Hf5S7Se3 [Cm], sheet, 2 layers / r2SCAN+D3(BJ) / hole mass (harmonic mean over directions) 0.253 m_e
Ba2LaNbO6 (barium lanthanum niobium oxide) [No. 87] / DFT (r2SCAN) / calculated widest gap near the Fermi level 3.598 eV / calculated gap between filled and empty levels 3.598 eV
BaCu2Al intermetallic, film, in (10-10) orientation,, thickness ≈ 7 Å, indices referred to the ordered cell, Au substituted for the outermost Cu / hybrid DFT (HSE06) / work function 3.23 eV
Ba3SiO5 [No. 140] / GW (G0W0 from HSE06) / calculated widest gap near the Fermi level 5.586 eV / calculated gap between filled and empty levels 5.586 eV
LaAu2ZnGa intermetallic [No. 119], substitutional Ni impurity at the Au site, 1/10 substitution / r2SCAN+rVV10 (remark: doubtful: it includes the strain energy of another functional's geometry) / substitution energy 0.51 eV
ZrRhCuIn intermetallic [No. 216], (1 1 0) surface, 6.8 Å thick / DFT (r2SCAN) / density of states within about 0.2 eV of the Fermi level 0.621 states/eV per atom
Mg2Pt3Ga2 intermetallic [No. 166], substitutional In impurity at the Ga site, 1/14 substitution / r2SCAN+D3(BJ) / substitution energy 0.52 eV
Bi2OSF2 [Pmc21], (110) surface, 6.9 Å film / DFT (PBEsol) / surface energy 0.31 J/m²
CsRbAg2ZrTe4 [No. 3] / hybrid DFT (HSE06) / lattice constant a 6.632 Å / lattice constant b 6.615 Å / lattice constant c 8.258 Å
VHfTaC3 (vanadium hafnium tantalum carbide) [No. 107], (1 1 0) surface, 6.6 Å thick / SOGGA / density of states within about 0.2 eV of the Fermi level 0.363 states/eV per atom
BaSe3 [Cmcm], (001) surface, 8.8 Å film / r2SCAN+D4 / ionization potential 4.49 eV
Zr3TiS8 (zirconium titanium sulfide) [No. 166], free-standing 2D crystal, 3L / HSE06+D3 / calculated band gap 1.41 eV
Hf2N2O [No. 139], substitutional As impurity at the O site, 1/5 substitution / revPBE0 / net spin moment of the cell 1 μB / largest spin moment on one atom 0.361 μB
Ca4N2BrI [R-3m], (11-20) surface, 7.4 Å film / DFT (PBEsol) / surface energy 0.72 J/m²
TaNbCSe2 [No. 156] / MS-B86bl / calculated band gap 0.00 eV
MoNi8 intermetallic [No. 139], (1 0 0) surface, 14.9 Å thick / DFT (PBEsol) (remark: doubtful: the cells may be in different spin or electronic states, so their differences needn't come from the stated change) / density of states within about 0.2 eV of the Fermi level 1.538 states/eV per atom